Computed values

compound, space group, system, method, remark, result
Im-3m K(110) on Fm-3m Cs2GeF6(110), -, -, r²SCAN+rVV10 with HSE06 band edges, this method failed a lab check: a barrier's change between two metals on one substrate, n-type barrier height 0.260 eV; p-type barrier height 8.53 eV
2D heterostructure WSSe/WTeSe, -, -, r²SCAN+rVV10 with HSE06 band edges, this method failed a lab check: barrier for holes, barrier height for holes going from the bottom layer to the top layer -0.157 eV
"cubic BN (100)/cubic CaO (100) interface, fit 2", -, -, r²SCAN+rVV10, -, work of interfacial separation 1.60 J/m2; shortest film–substrate distance 1.43 Å; interface dipole potential 3.60 eV
cubic AlAs (110)/orthorhombic ScAlN2 (110) [wurtzite (10-10)] interface, -, -, r²SCAN+rVV10, -, work of interfacial separation 1.26 J/m2; shortest film–substrate distance 1.88 Å; interface dipole potential 2.02 eV
tetragonal InGaP2 (100) [zincblende (110)]/cubic CaO (100) interface, -, -, r²SCAN+rVV10, -, work of interfacial separation 0.551 J/m2; shortest film–substrate distance 2.27 Å; interface dipole potential 2.28 eV
hexagonal C (0001)/tetragonal SrCu2O2 (101) interface, -, -, r²SCAN+rVV10, -, shortest film–substrate distance 3.01 Å; interface dipole potential 1.02 eV
InMg2SbO6, R3, "partner: Ag(001), face: (1 0 0)", r²SCAN+rVV10, -, "work of adhesion to Ag(001) (r2SCAN+rVV10) 1.40 J/m2; ratio of work of adhesion to work of cohesion for the interface with Ag(001) (DFT, r2SCAN+rVV10) 0.55"
tetragonal Sr2TiO4 (001)/orthorhombic BiCuS2 (001) interface, -, -, r²SCAN+rVV10, -, work of interfacial separation 0.619 J/m2; shortest film–substrate distance 1.94 Å; interface dipole potential -1.93 eV
cubic PbS (100)/hexagonal BeO (10-10), -, -, r²SCAN+rVV10 with HSE06 band edges, -, barrier height for holes going from the film to the substrate 3.66 eV; barrier height for electrons going from the substrate to the film -5.49 eV
rhombohedral Ba2NF (10-14)/cubic BaSnO3 (100) interface, -, -, r²SCAN+rVV10, -, work of interfacial separation 3.03 J/m2; shortest film–substrate distance 2.08 Å; interface dipole potential -1.58 eV
Fm-3m YH2(110) on Ia-3 Gd2O3(110), -, -, r²SCAN+rVV10, this method failed a lab check: work of separation, work of interfacial separation 2.40 J/m2
tetragonal V5Si3 (100)/tetragonal Ag2BaGeS4 (001) interface, -, -, r²SCAN+rVV10, this method failed a lab check: work of separation, work of interfacial separation 2.60 J/m2
Si0.125Ge0.875/Si0.25Ge0.75 on Si0.25Ge0.75(110), -, -, HSE06 + SOC, -, barrier height for electrons going from the first layer to the second layer -0.0143 eV; barrier height for holes going from the first layer to the second layer 0.130 eV; calculated band gap of the first layer 0.826 eV; calculated band gap of the second layer 0.943 eV
cubic Au (111)/cubic CsBr (110) interface, -, -, r²SCAN+rVV10, -, shortest film–substrate distance 3.15 Å; interface dipole potential 1.39 eV
GaLa3O6, Cmc21, (201) face, r2SCAN, -, surface formation energy 1.10 J/m2
PtSi3/HfSiO4, -, -, r2SCAN, a learned potential made the glass; this method failed a lab check: effective work function on HfO₂, effective metal work function 4.25 eV
P-3m1 La2O3(0001) on R-3m KSmS2(0001), -, -, r²SCAN+rVV10 with HSE06 band edges, 4f levels left out, barrier height for holes going from the film to the substrate -1.91 eV; barrier height for electrons going from the substrate to the film 0.274 eV
Cm AlGa3N4(010) [wurtzite (11-20)] on P63mc ZnO(11-20), -, -, r²SCAN+rVV10, -, work of interfacial separation 3.58 J/m2; shortest film–substrate distance 1.83 Å; interface dipole potential 0.132 eV
"GaAsSb (Sb fraction 0.375)/In0.5625Al0.0625Ga0.375As heterojunction, strained to In0.9375Al0.0625P (001)", -, -, HSE06 + SOC, -, barrier height for electrons going from the first layer to the second layer -0.341 eV; barrier height for holes going from the first layer to the second layer 0.352 eV; calculated band gap of the first layer 0.691 eV; calculated band gap of the second layer 0.702 eV
Fm-3m TiN(100) on Fm-3m Rb2PtCl6(100), -, -, r²SCAN+rVV10 with HSE06 band edges, this method failed a lab check: a barrier's change between two metals on one substrate, n-type barrier height 0.673 eV; p-type barrier height 2.34 eV
cubic SrO (100)/cubic Sc4C3 (100), -, -, r²SCAN+rVV10 with HSE06 band edges, -, barrier height for holes going from the film to the substrate -3.25 eV; barrier height for electrons going from the substrate to the film 0.560 eV
"ZnCdSe (Zn fraction 0.6875)/Zn0.5625Cd0.1875Mg0.25S0.3125Se0.6875 heterojunction, strained to Zn0.75Cd0.25Se (001)", -, -, HSE06 + SOC, -, barrier height for electrons going from the first layer to the second layer 0.242 eV; barrier height for holes going from the first layer to the second layer 0.324 eV; calculated band gap of the first layer 1.91 eV; calculated band gap of the second layer 2.47 eV
"tetragonal HfO2 (001)/cubic LiAlGe (110), fit 2", -, -, r²SCAN+rVV10 with HSE06 band edges, -, barrier height for holes going from the film to the substrate -5.36 eV; barrier height for electrons going from the substrate to the film 0.616 eV
R32 Ni3Se2(10-11) on I4/mmm Ca4Bi2O(001), -, -, r²SCAN+rVV10 with HSE06 band edges, this method failed a lab check: a barrier's change between two metals on one substrate, n-type barrier height 0.979 eV; p-type barrier height -0.0564 eV
orthorhombic Co2Si (101)/cubic Dy2O3 (110) interface, -, -, r²SCAN+rVV10, this method failed a lab check: work of separation, work of interfacial separation 1.77 J/m2
tetragonal ZrGeO4 (001)/cubic Ca3SnO (100) interface, -, -, r²SCAN+rVV10, -, work of interfacial separation 1.05 J/m2; shortest film–substrate distance 1.78 Å; interface dipole potential 1.24 eV
ZnBaOS, Cmcm, -, r2SCAN, -, mass density 5.33 g/cm³; energy relative to competing phases -22 meV per atom; cohesive energy E_c 4.38 eV atom⁻¹
W(110) on LiYF4(101) (scheelite structure), -, -, r²SCAN+rVV10, -, separation between the metal and substrate slabs 2.21 Å
hexagonal Er (0001)/tetragonal HfO2 (101) interface, -, -, r²SCAN+rVV10, -, shortest film–substrate distance 2.13 Å; interface dipole potential -0.113 eV
GaAs0.0625P0.9375/Al0.375Ga0.625P on GaP(001), -, -, HSE06 + SOC, -, barrier height for electrons going from the first layer to the second layer -0.216 eV; barrier height for holes going from the first layer to the second layer 0.277 eV; calculated band gap of the first layer 2.15 eV; calculated band gap of the second layer 2.21 eV
F-43m NbRuSb(100) on Fm-3m BaS(100), -, -, r²SCAN+rVV10 with HSE06 band edges, -, barrier height for holes going from the film to the substrate 2.37 eV; barrier height for electrons going from the substrate to the film 0.303 eV
ML arsenene in contact with NiAl (110), -, -, r²SCAN+rVV10, the sheet didn't stay whole, W_ad (unrelaxed) 1.36 J/m2; sheet-to-surface distance 2.34 Å; WF of the contact 4.90 eV; vacuum level with the sheet relative to that without it -0.643 eV